First-principles data

Calculations on the initial uptake of (2,4-dimethylpentadienyl)(ethylcyclopentadienyl)ruthenium with no inhibitor on Ru(0001) (clean) vs. a-Ta2O5 (4.7 OH nm⁻²) (precursor at 10 Pa) with transition-state theory on rev-vdW-DF2//r2SCAN+rVV10 (no better than guessing on published processes) (remark: this method missed its lab check on sticking probabilities; first steps on ideal surfaces, not a film's selectivity; one patch of a glass that a learned potential made; the limits are for a further step that takes 1 s or no time; the slab has a lower form; this approach missed its lab check on selectivity; uptake on Ru(0001) may be too high; uptake on Ta2O5 may be too low) yield a lower limit of log10 of the uptake-rate ratio Ru(0001)/Ta2O5 at 150 °C of 1.3, a lower limit of log10 of the uptake-rate ratio Ru(0001)/Ta2O5 at 250 °C of 6.7, a lower limit of log10 of the uptake-rate ratio Ru(0001)/Ta2O5 at 350 °C of 6.4, an upper limit of log10(R_Ru(0001)/R_Ta2O5) for uptake at 150 °C of 11.0, an upper limit of log10(R_Ru(0001)/R_Ta2O5) for uptake at 250 °C of 9.8 and an upper limit of log10(R_Ru(0001)/R_Ta2O5) for uptake at 350 °C of 8.1.